Calculated properties

r²SCAN predicts that an O atom (bonded to 2 In and 2 Zn; 3.05 Å from the defect) at an O vacancy (charge 0; the missing O was bonded to 2 In and 1 Ga; nearest metals In at 1.5 Å, Ga at 1.7 Å, In at 2.5 Å, Zn at 3.2 Å and In at 3.5 Å) in amorphous InGaZnO4 with a low mass density of 5.53 g cm⁻³ (remark: such values missed their lab check; a learned potential made the glass) has a quadrupole coupling C_Q of ¹⁷O of 2.65 MHz and a field-gradient asymmetry η of 0.84.